Computed values

monoclinic La$_{2}$Pt$_{2}$SbAs in C2/m by r2SCAN meta-GGA → formation energy per atom -1.4 eV atom⁻¹